Simulation summary

| compound | space group | case | method | computed direct band gap [eV] |
|---|---|---|---|---|
| trigonal Na2ThP2 | P-3m1 | [0001] axis strained uniaxially by +3% | LDA+SOC | 1.442 |
| HfZr2SiC4 | P3m1 | -0.75% biaxial strain in the (11-20) plane | HSE06 hybrid DFT | 1.702 |
| tetragonal HgO | I4/m | in the CdO lattice | HSE06 hybrid DFT | 2.624 |
| InAuI2 | C2/m | +1% uniaxial strain along [100], other dimensions held | B1WC | 1.906 |